Calculated properties

According to r²SCAN+rVV10 shifted to the HSE06 gap, Cs2PbMgBr6 (space group Fm-3m) has a refractive index at long wavelengths of 1.91, an electronic permittivity of 3.64, a refractive index at 589 nm of 1.97, a Abbe number of 20, an onset of direct absorption at 1 per μm of 4.22 eV and a calculated onset above band gap of 0.39 eV. According to r²SCAN+rVV10 shifted to the HSE06 gap, C20H20MnN6O10 (space group P-1) has a refractive index at long wavelengths of 1.79, an electronic permittivity of 3.21, a refractive index at 589 nm of 1.49, a birefringence at long wavelengths of 0.410, a birefringence at 589 nm of 0.630 and an onset of direct absorption at 1 per μm of 1.79 eV. At the r²SCAN shifted to the HSE06 gap level, Ba2BN2Cl (space group R-3m) shows a refractive index at long wavelengths of 1.85, an electronic permittivity of 3.43, a refractive index at 589 nm of 1.90, a birefringence at long wavelengths of 0.076, a birefringence at 589 nm of 0.088 and a Abbe number of 26. At the r²SCAN+rVV10 shifted to the HSE06 gap level, Tl3IBr2 (space group Immm) shows a refractive index at long wavelengths of 2.28, an electronic permittivity of 5.18, a refractive index at 589 nm of 2.43, a birefringence at long wavelengths of 0.001, a birefringence at 589 nm of 0.000 and an onset of direct absorption at 1 per μm of 2.65 eV.